At the r2SCAN+U+rVV10 level, the thallium silver copper bromide Tl<sub>2</sub>AgCuBr<sub>5</sub> (space group Cmc2<sub>1</sub>) shows a plasma frequency of 1.32 eV, a √⟨v_F²⟩ of 1.87 ×10⁵ m/s, a ρλ of 57.2 ×10⁻¹⁶ Ω m², a lowest plasma frequency ω<sub>p</sub> of 0.48 eV, a maximum Drude plasma frequency of 1.67 eV and a ρλ product along the best axis of 38.1 ×10⁻¹⁶ Ω m².
According to r2SCAN, the strontium actinium aluminum oxide Sr<sub>2</sub>AcAlO<sub>5</sub> (space group I4/mcm) has an O 2p orbital occupancy per atom of 5.1 and an occupied O 2p band center relative to the valence band maximum of -1.92 eV.